LaRhSi3 (space group I4mm, tetragonal), cell and coordinates from the r²SCAN meta-GGA / PBEsol / resistivity–mean free path product for transport along a, constant-λ approximation 16.4 ×10⁻¹⁶ Ω m² / ρ₀λ product along c (constant mean free path approximation) 19.3 ×10⁻¹⁶ Ω m² / resistivity times electron mean free path (same λ for all states, from the directional mean of the conductivity) 17.3 ×10⁻¹⁶ Ω m²